Calculations on Hf5 Ru6 Sn1 (001) [Immm, orthorhombic] (20.4 Å film) with r2SCAN+SOC yield a density of states within about 0.2 eV of the Fermi level of 0.342 states/eV per atom.